crystal; space group; method; theoretical lowest direct bandgap [eV]
rhombohedral Al5P3AsSb; R3m, rhombohedral; GW (G0W0@r²SCAN); 1.815